Computed values

Within SevenNet-0 (machine-learned potential), MgCd3O4 in Cmmm, no. 65 (Immm-type ordering) is found to have a formation energy of -1.42 eV atom⁻¹.
Within RPA@r2SCAN, ZrTiO4 in I-4m2, no. 119 is found to have a formation energy of -3.37 eV atom⁻¹. As measured, ZrTiO4 (Pbcn) has a formation enthalpy of -2024.1 kJ/mol (298 K).
SbTeO in I4/mmm, no. 139 was studied in SevenNet-l3i5 (machine-learned potential), where its formation energy equals -0.60 eV atom⁻¹.
Within SG4, AgAu4AlSn2 in Pmm2, no. 25 is found to have a formation energy of -0.10 eV atom⁻¹.
Within HSE06 hybrid DFT, Fe2CuAlC in P4/mmm, no. 123 (remark: doubtful) is found to have a formation energy of 0.19 eV atom⁻¹.
KBaHgBi in F-43m, no. 216 was studied in WC, where its formation energy equals -0.63 eV atom⁻¹.
BaAu2SiS3Se in C2, no. 5 (C2 site ordering, fraction of unlike pairs = 50%) was studied in HSE06 hybrid DFT, where its formation energy equals -0.93 eV atom⁻¹.
Cr2Ni21B6 in Fm-3m, no. 225 was studied in DFT (PBE), where its formation energy equals -0.21 eV atom⁻¹.